Simulation summary

thermal ALD of iridium on (111)-oriented iridium by sequential exposure to Ir(C₂H₄)₂(acetylacetonate) and SiH(CH₃)₃, doses: 10 Pa for 2 s then 100 Pa for 10 s, with 5 s purges, acac: acetylacetonate by a mean-field microkinetic model on rev-vdW-DF2 (worse than guessing on published processes) (remark: this model missed its lab check; the model has no sink for the precursor's carbon, so any that stays limits growth; unlimited, CVD-like growth from an endless supply of gas, with solid C favoured) -> net Ir GPC at 400 °C 0.45 atoms/nm²